Simulation summary

[r²SCAN] Y2Nd3Ge3 (P6_3/mcm, #193): formation enthalpy = -0.86 eV/atom
[HSE] GaPd2KSe4 (P4/nmm, #129): magnetization M = 0.00 μB per atom
[r²SCAN] ordered BeGe0.5Si0.5N2 (Pmn2_1, #31): energy separation to the next conduction band at the CBM = 1.17 eV, minimum energy spacing between the highest and second-highest valence bands near the band edge = 0.00 eV, smallest principal effective mass of holes = 1.40 m0, effective hole mass mh* along the direction of largest mass = 2.04 m0, energy separation between the VBM and the opposite-spin valence band edge = 0.00 eV, vertical energy spacing from the valence band edge to the next band below = 0.04 eV
[r²SCAN] AgIrO3 (F-43m): volumetric mass density = 9.06 g cm⁻³, ΔE vs. competing phases = 22 meV atom⁻¹, cohesive energy (E_coh) = 4.32 eV/atom, DOS at the Fermi level = 0.38 per eV per atom
[r²SCAN+rVV10] TiPtS4(001) (P4_122, #91): surface formation energy = 0.74 J/m2
[r²SCAN] ZrNiTe (P4/nmm, #129): volumetric mass density = 7.01 g cm⁻³, cohesive energy (E_coh) = 4.72 eV/atom, DOS at the Fermi level = 0.591 per eV per atom
[r²SCAN] Rh3ReW2 (P2_1/m, #11): modulus of rigidity = 176 GPa, elastic modulus = 447 GPa
[r²SCAN+rVV10] BaCa4Te5 (R-3m): formation enthalpy = -1.94 eV/atom
[r²SCAN] FeTcV2 (Fm-3m, #225): modulus of rigidity = 106 GPa, elastic modulus = 264 GPa
[r²SCAN] Y4AgGe2Si3 (R-3m), neutral Y vacancy, Y-rich: energy of formation = 3.68 eV
[r²SCAN+rVV10] ordered MoSe0.5S1.5(0001) (P3m1, #156) (remark: from the mean of two unlike faces; about 0.4 eV less on a face of like energy): semilocal EA = 4.63 eV, depth of the valence band maximum below the vacuum level in semilocal DFT = 5.34 eV
[r²SCAN] La2Si3 (Imm2, #44): volumetric mass density = 4.76 g cm⁻³, ΔE vs. competing phases = 63 meV atom⁻¹, cohesive energy (E_coh) = 5.08 eV/atom, DOS at the Fermi level = 0.32 per eV per atom